Calculated properties

## the reaction Co(acac)2* → Co(acac)* + acac* on Co/Si-terminated CoSi(100) precovered with 10.2 H per nm², 1.56 nm² cell, acac: acetylacetonate
rev-vdW-DF2 results
remark: DFT didn't follow the whole path
Co-O bond length in the transition state (breaking bond): 2.38 Å
ν_imag of the transition state (magnitude, slab frozen): 148 cm-1
Q_ads^TS (Bader, net): -0.82 e
zero-point energy correction to the forward activation energy: -0.10 eV